{"compound": "orthorhombic GaAlAsSb", "space_group": "Pmm2, No. 25", "system": "substitutional mercury on the gallium site (Hg_Ga), substitution level 1/8", "method": "revPBE+D3(BJ)", "remark": "doubtful: it includes the strain energy of another functional's geometry", "ΔE_sub [eV]": 1.2}
{"compound": "Hf2Nb3WN6", "space_group": "P3m1", "system": "V substituting for W, 1 in 4", "method": "DFT-PBE", "ΔE_sub [eV]": -2.2}
{"compound": "hexagonal BaInBO3F2", "space_group": "P-62c, No. 190", "system": "substitutional silicon on the boron site (Si_B), substitution level 1/6", "method": "DFT-PBEsol", "ΔE_sub [eV]": 1.4}
{"compound": "hexagonal Nb6AlSiC4", "space_group": "P-6m2, No. 187", "system": "substitutional chlorine on the carbon site (Cl_C) (site 2 of 2), substitution level 1/16", "method": "DFT-PBEsol", "ΔE_sub [eV]": 2.8}
{"compound": "monoclinic Ni3PtSi4", "space_group": "Pm, No. 6", "system": "substitutional cobalt on the nickel site (Co_Ni) (site 2 of 3), substitution level 1/12", "method": "r2SCAN+rVV10", "ΔE_sub [eV]": -0.1}
{"compound": "trigonal WCrS2Se2", "space_group": "P3m1, No. 156", "system": "substitutional arsenic on the sulfur site (As_S) (next to 3 Cr), -2% (0001) epitaxial strain, dopant fraction 1/8", "method": "DFT (LDA)", "remark": "doubtful: it includes the strain energy of another functional's geometry", "ΔE_sub [eV]": 1.7}
{"compound": "monoclinic In4GaAs5", "space_group": "Cm, No. 8", "system": "substitutional mercury on the indium site (Hg_In) (site 4 of 4), substitution level 1/12", "method": "DFT-PBEsol", "remark": "doubtful", "ΔE_sub [eV]": 1.0}
{"compound": "tetragonal WMoC", "space_group": "I-4m2, No. 119", "system": "substitutional phosphorus on the carbon site (P_C) (next to 2 Mo and 4 W), substitution level 1/10", "method": "SevenNet-0 (machine-learned potential)", "ΔE_sub [eV]": 1.4}
{"compound": "Ba5Si3", "space_group": "P4/ncc", "system": "Ga substituting for Si (next to 1 Si), 1 in 12", "method": "vdW-DF-C09", "remark": "doubtful: it includes the strain energy of another functional's geometry", "ΔE_sub [eV]": 0.3}
{"compound": "rhombohedral LiScS2", "space_group": "R-3m, No. 166", "system": "substitutional phosphorus on the sulfur site (P_S), substitution level 1/14", "method": "DFT-PBEsol", "remark": "doubtful: it includes the strain energy of another functional's geometry", "ΔE_sub [eV]": 3.1}
{"compound": "monoclinic Ga5PAs4", "space_group": "Cm, No. 8", "system": "substitutional germanium on the arsenic site (Ge_As) (site 1 of 4), substitution level 1/20", "method": "DFT-r2SCAN", "remark": "doubtful", "ΔE_sub [eV]": 1.4}
{"compound": "hexagonal Ga2AlP3", "space_group": "P63mc, No. 186", "system": "substitutional silicon on the phosphorus site (Si_P) (next to 3 Al and 1 Ga), substitution level 1/18", "method": "DFT-r2SCAN", "remark": "doubtful: it includes the strain energy of another functional's geometry", "ΔE_sub [eV]": 2.7}
{"compound": "hexagonal InVP2I2", "space_group": "P-6m2, No. 187", "system": "substitutional selenium on the iodine site (Se_I), substitution level 1/8", "method": "DFT (LDA)", "ΔE_sub [eV]": 0.7}
{"compound": "WMoSSe3", "space_group": "P3m1", "system": "P substituting for Se (site 2 of 3), 1 in 12", "method": "PET-OMat-S+D3(BJ) (machine-learned potential)", "ΔE_sub [eV]": 0.8}
{"compound": "trigonal CdZnSe2", "space_group": "P3m1, No. 156", "system": "substitutional tellurium on the selenium site (Te_Se) (next to 3 Cd and 1 Zn), substitution level 1/16", "method": "PET-OMat-S (machine-learned potential)", "ΔE_sub [eV]": 0.6}
{"compound": "trigonal Pb3S2Te", "space_group": "P-3m1, No. 164", "system": "substitutional arsenic on the tellurium site (As_Te), substitution level 1/4", "method": "DFT-PBEsol", "remark": "doubtful: it includes the strain energy of another functional's geometry", "ΔE_sub [eV]": 1.2}
{"compound": "β-Y2Si2O7", "space_group": "C2/m", "system": "Al substituting for Si, 1 in 6", "method": "DFT-PBEsol", "ΔE_sub [eV]": 2.8}
{"compound": "tetragonal W3MoO12", "space_group": "P4, No. 75", "system": "substitutional tantalum on the tungsten site (Ta_W) (site 3 of 3), substitution level 1/6", "method": "DFT-PBE", "remark": "doubtful", "ΔE_sub [eV]": -0.5}
{"compound": "zinc-blende mercury selenide", "system": "substitutional chlorine on the selenium site (Cl_Se), substitution level 1/16", "method": "DFT-r2SCAN", "remark": "doubtful", "ΔE_sub [eV]": -0.3}
{"compound": "monoclinic PZT 50/50 (Pb2ZrTiO6)", "space_group": "Pm, No. 6", "system": "substitutional phosphorus on the oxygen site (P_O) (next to 1 Zr), substitution level 1/18", "method": "DFT-PBE", "ΔE_sub [eV]": 5.1}
{"compound": "rhombohedral SbNi2AlO6", "space_group": "R3, No. 146", "system": "substitutional tin on the aluminum site (Sn_Al), substitution level 1/4", "method": "DFT-PBE", "ΔE_sub [eV]": 4.6}
{"compound": "monoclinic Ge7Si9", "space_group": "Pm, No. 6", "system": "substitutional aluminum on the silicon site (Al_Si) (site 5 of 9), substitution level 1/18", "method": "DFT-r2SCAN", "remark": "doubtful: it includes the strain energy of another functional's geometry", "ΔE_sub [eV]": 0.6}
{"compound": "wurtzite cadmium sulfide", "space_group": "P63mc, No. 186", "system": "substitutional bromine on the sulfur site (Br_S), substitution level 1/24", "method": "r2SCAN+D3(BJ)", "remark": "doubtful: it includes the strain energy of another functional's geometry", "ΔE_sub [eV]": 1.1}
{"compound": "trigonal SnSSe", "space_group": "P3m1, No. 156", "system": "substitutional chlorine on the sulfur site (Cl_S) (site 2 of 2), substitution level 1/8", "method": "PBEsol+D3(BJ)", "remark": "doubtful: it includes the strain energy of another functional's geometry", "ΔE_sub [eV]": -0.3}
{"compound": "TiSnSSe3", "system": "substitutional chlorine on the sulfur site (Cl_S) in a sheet, substitution level 1/6", "method": "MACE-MPA-0 (machine-learned potential)", "ΔE_sub [eV]": -1.5}
{"compound": "NiCo2S4", "space_group": "I41/amd", "system": "Au substituting for Ni, 1 in 4", "method": "DFT-r2SCAN", "remark": "doubtful: it includes the strain energy of another functional's geometry", "ΔE_sub [eV]": 1.3}
{"compound": "monoclinic TaNbO5", "space_group": "P2/m, No. 10", "system": "substitutional nitrogen on the oxygen site (N_O) (next to 2 Nb), substitution level 1/20", "method": "SevenNet-l3i5 (machine-learned potential)", "ΔE_sub [eV]": 4.2}
{"compound": "tetragonal Ge2SiN4", "space_group": "I-42d, No. 122", "system": "substitutional antimony on the germanium site (Sb_Ge), substitution level 1/8", "method": "DFT-r2SCAN", "ΔE_sub [eV]": 3.6}
{"compound": "BaThBr6", "space_group": "Pmma", "system": "Y substituting for Th, 1 in 4", "method": "MACE-MPA-0 (machine-learned potential)", "remark": "doubtful: it includes the strain energy of another functional's geometry", "ΔE_sub [eV]": 1.1}
{"compound": "triclinic Zn2InAl3O8", "space_group": "P1, No. 1", "system": "substitutional nitrogen on the oxygen site (N_O) (site 1 of 8), substitution level 1/16", "method": "SevenNet-0 (machine-learned potential)", "ΔE_sub [eV]": 4.5}
{"compound": "MgAlB4", "space_group": "Immm", "system": "Hg substituting for Al, 1 in 4", "method": "MACE-MPA-0 (machine-learned potential)", "ΔE_sub [eV]": 3.4}
{"compound": "β-silicon nitride", "space_group": "P63/m, No. 176", "system": "substitutional carbon on the nitrogen site (C_N) (site 2 of 2), substitution level 1/16", "method": "SevenNet-l3i5 (machine-learned potential)", "ΔE_sub [eV]": 3.6}